DFT results

| crystal | symmetry | system | method | work function Φ [eV] |
|---|---|---|---|---|
| La<sub>3</sub>RhTe<sub>2</sub> | I4/mmm | (001)-oriented surface | r²SCAN+rVV10 | 3.50 |
| CaAuSb | P6<sub>3</sub>/mmc | (0001)-oriented surface | r2SCAN meta-GGA | 1.84 |
| Y<sub>4</sub>Ir<sub>3</sub> | I4/mmm | (001)-oriented surface | r2SCAN meta-GGA | 3.68 |
| CrB-type manganese monoboride | - | (111)-oriented surface | DFT (PBEsol) | 5.12 |